DFT results

Ni3Sn4 (R-3m), neutral Ni antisite on the Sn site (6-fold site), 28-atom cell, Sn-rich
functional: r2SCAN+SOC
remark: doubtful: it includes the strain energy of another functional's geometry
E_form: 2.57 eV

Rh3Bi2S2 (I213), neutral S antisite on the Rh site, 28-atom cell, from the pure elements
functional: HSE06
remark: doubtful: it includes the strain energy of another functional's geometry
E_form: 2.14 eV

ScBi3Sb2Te9 (P3m1), neutral Sb-on-Bi antisite (site 3 of 3), 45-atom cell, from the pure elements
functional: vdW-DF-C09
remark: doubtful: it includes the strain energy of another functional's geometry
E_form: 0.26 eV

InGa3Sb4 (Pm), neutral Sb antisite on the In site, 32-atom cell, from the pure elements
functional: HSE06
remark: doubtful: it includes the strain energy of another functional's geometry
E_form: 1.87 eV